Ca/Ti co-substituted wurtzite AlN with cation-site fractions of 8.33% Ca and 8.33% Ti ((0001) film, equibiaxial strain -3%, one SQS realization, cell contents Al40Ca4Ti4N48) was studied in r2SCAN+rVV10 (remark: this method missed its lab check), where its kt2 (electromechanical coupling) equals 3.0 %.
Within DFT (PBEsol), B-doped wurtzite GaN with B on 4.17% of cation sites ((0001) film, equibiaxial strain -2%, one SQS realization, cell contents Ga46B2N48) (remark: not checked against measurements) is found to have a kt2 (electromechanical coupling) of 0.6 %.